LAK on r2SCAN geometries run on amorphous Ga-Zn-O with Ga:Zn = 1:5, Zn atom (bonded to 4 O; 4.00 Å from the defect) at an O vacancy holding one H (charge -1; as H on metal; the missing O was bonded to 4 Zn; nearest metals Zn at 1.9 Å, Zn at 2.0 Å, Zn at 2.1 Å, Zn at 2.2 Å and Zn at 3.4 Å) (remark: such values missed their lab check; a learned potential made the glass; it may ionize in a larger cell; metals trap two of the electrons, and in HSE06 such forms are almost never as stable as charge +1) finished: C_Q(⁶⁷Zn) = -22.7 MHz
HSE06 on r2SCAN geometries run on amorphous In-Zn oxide (In:Zn = 1:3), Zn atom (bonded to 4 O; 3.99 Å from the defect) (the lower in coupling of 2 such) at an O vacancy with one H 3.9 Å away (charge -1; as H on metal; the missing O was bonded to 1 In and 3 Zn; the metals nearest to the vacant site are Zn at 1.5 Å, Zn at 1.7 Å, Zn at 1.8 Å, Zn at 2.6 Å and Zn at 2.9 Å) (remark: such values missed their lab check; a learned potential made the glass; metals trap two of the electrons, and in HSE06 such forms are almost never as stable as charge +1) finished: C_Q(⁶⁷Zn) = -21.5 MHz
r2SCAN run on amorphous Ga-Zn-O with Ga:Zn = 1:2, Zn atom (bonded to 4 O; 3.21 Å from the defect) at an O vacancy holding one H (charge +1; as H on metal; the missing O was bonded to 2 Ga and 1 Zn; nearest metals Zn at 1.9 Å, Ga at 2.0 Å, Ga at 2.4 Å, Zn at 3.2 Å and Ga at 3.3 Å) (remark: such values missed their lab check; a learned potential made the glass) finished: C_Q(⁶⁷Zn) = 31.7 MHz, electric-field-gradient (EFG) asymmetry η = 0.10